{"compound": "a-SiO2 (4.1 OH/nm²)", "system": "reaction O-H* + O-In(OH)2* → (O)2In(OH)* + H2O (condensation; following O-H* + InMe3 → O-InMe2* + CH4 and then O-InMe2* + H2O → O-InMe(OH)* + CH4 and then O-InMe(OH)* + H2O → O-In(OH)2* + CH4; the grafted In is bonded to one O and one OH of the surface), 1.45 nm² surface cell", "method": "r2SCAN+rVV10", "remark": "one patch of a glass that a learned potential made", "zero-point correction to the activation barrier [eV]": -0.15, "ZPE change from reactants to separated products [eV]": -0.06}